DFT results

The point defect In_Hg in CdHgZnS3 (space group P2_1) (1 in 6) was studied in BLYP (remark: doubtful: it includes the strain energy of another functional's geometry), where its ΔE_sub equals 0.1 eV. Within TM, the point defect Cd_In in Y2ScInN4 (space group C2/m) (1 in 4) (remark: doubtful: it includes the strain energy of another functional's geometry) is found to have a ΔE_sub of 1.6 eV. The point defect Cr_Mn in MnPtSe4 (space group C2/m) (1 in 6) was studied in PET-OMat-S (machine-learned potential) (remark: not the ground state; doubtful: it includes the strain energy of another functional's geometry), where its ΔE_sub equals -0.1 eV. Ga substituting for Cu (site 1 of 2) in Cu3AsS4 (space group Pmn21) (1 in 12) was studied in PBEsol, where its ΔE_sub equals -0.1 eV. Within PBEsol, the point defect C_O (next to 1 Cu) in Sr2CuO3 (space group Immm) (1 in 15) is found to have a ΔE_sub of 7.8 eV. Within PBEsol, the point defect Ga_Al in LuAuAl (space group P31m) (1 in 9) is found to have a ΔE_sub of 0.0 eV. The point defect B_C (next to 5 Al) in Al4Zr2C5 (space group R-3m) (1 in 15) was studied in PBEsol, where its ΔE_sub equals 2.1 eV. Within SevenNet-0 (machine-learned potential), the point defect Al_Ga in Y4GaTeSe2 (space group P2/m) (1 in 4) is found to have a ΔE_sub of 0.8 eV. The point defect Br_Cl (site 1 of 2) in Cs2NbOCl5 (space group I4mm) (1 in 20) was studied in vdW-DF-cx (remark: doubtful: it includes the strain energy of another functional's geometry), where its ΔE_sub equals 0.4 eV. Within r2SCAN+SOC, the point defect Ge_Al (next to 3 Ni and 3 Pd) in Zr2PdNi3Al2 (space group P3m1) (1 in 8) (remark: doubtful: it includes the strain energy of another functional's geometry) is found to have a ΔE_sub of 0.1 eV. Within TM, Hf substituting for Ga in rock-salt GaN (space group Fm-3m) (1 in 27) (remark: doubtful: it includes the strain energy of another functional's geometry) is found to have a ΔE_sub of -2.9 eV. Within SCAN, Cr substituting for Si in Si2CN4 (space group Pc) (1 in 8) (remark: doubtful: it includes the strain energy of another functional's geometry) is found to have a ΔE_sub of 2.7 eV. Within r2SCAN, Sn substituting for In (10-fold site) in BaIr2In9 (space group P6/mmm) (1 in 18) is found to have a ΔE_sub of 0.4 eV. The point defect Na_Si in orthorhombic PtSi (1 in 16) was studied in HSE06, where its ΔE_sub equals 0.6 eV. The point defect Bi_Sn (site 1 of 2) in Ta2Sn3Se10 (space group P-1) (1 in 6) was studied in PET-OMat-S (machine-learned potential) (remark: doubtful: it includes the strain energy of another functional's geometry), where its ΔE_sub equals 0.4 eV. Within SCAN+rVV10, I substituting for S in Sc4InS2 (space group P21/m) (1 in 8) (remark: doubtful: it includes the strain energy of another functional's geometry) is found to have a ΔE_sub of 3.7 eV. Within optB88-vdW, the point defect La_Sc (next to 1 Co, 4 Rh, 6 Sc and 3 Zn) in Sc4Rh2CoZn (space group R-3m) (1 in 16) (remark: doubtful: it includes the strain energy of another functional's geometry) is found to have a ΔE_sub of 1.5 eV. Within PBEsol, the point defect Ti_Hf (6-fold site) in Hf5Si4 (space group P4_12_12) (1 in 20) is found to have a ΔE_sub of -0.1 eV. The point defect In_Ga in ZnGaAsS (space group R3m) (1 in 13) was studied in PET-MAD-S 1.6+D3(BJ) (machine-learned potential), where its ΔE_sub equals 0.5 eV. The point defect Nb_Ta in Ca2Ta2O7 (space group C2/m) (1 in 6) was studied in r2SCAN+rVV10, where its ΔE_sub equals 0.5 eV. Within PBEsol, Hf substituting for Zr in ZrCu5 (space group P6/mmm) (1 in 6) is found to have a ΔE_sub of 0.2 eV. Zn substituting for Al in LaYAl2 (space group Fm-3m) (1 in 16) was studied in r2SCAN+rVV10, where its ΔE_sub equals 0.1 eV. Within BEEF-vdW, the point defect Mg_Bi (12-fold site) in In5Sn2Bi5 (space group C2/m) (1 in 15) (remark: doubtful: it includes the strain energy of another functional's geometry) is found to have a ΔE_sub of 0.0 eV. The point defect Al_B in GdRu3B2 (space group P6/mmm) (1 in 12) was studied in PBEsol, where its ΔE_sub equals 1.2 eV. Within HSE06, B substituting for Zn (site 1 of 3) in CdZn3Se4 (space group Cm) (1 in 12) (remark: doubtful: it includes the strain energy of another functional's geometry) is found to have a ΔE_sub of 4.0 eV. The point defect Hf_Mg in MgO (space group Fm-3m) (1 in 27) was studied in r2SCAN, where its ΔE_sub equals 5.0 eV. The point defect Zn_Co in AgCoF4 (space group P2/m) (1 in 4) was studied in HSE06 (remark: doubtful: it includes the strain energy of another functional's geometry), where its ΔE_sub equals 1.4 eV. Within r2SCAN+SOC, the point defect La_Sc in ScNbC2 (space group P6_3/mmc) (1 in 8) (remark: doubtful: it includes the strain energy of another functional's geometry) is found to have a ΔE_sub of 3.3 eV. Ga substituting for Ge (site 4 of 7) in Ge13C (space group I-4m2) (1 in 26) was studied in r2SCAN, where its ΔE_sub equals 0.1 eV. The point defect Sc_Bi in rhombohedral Bi2Se3 (1 in 14) was studied in r2SCAN (remark: doubtful: it includes the strain energy of another functional's geometry), where its ΔE_sub equals -3.7 eV. Within PBEsol, the point defect O_As (next to 1 Ga and 3 In) in In2GaAlAs4 (space group Pm) (1 in 16) is found to have a ΔE_sub of -1.4 eV. Pb substituting for Al (site 1 of 5) in In2Al5As6Sb (space group Cm) (1 in 10) was studied in HSE06, where its ΔE_sub equals 2.0 eV.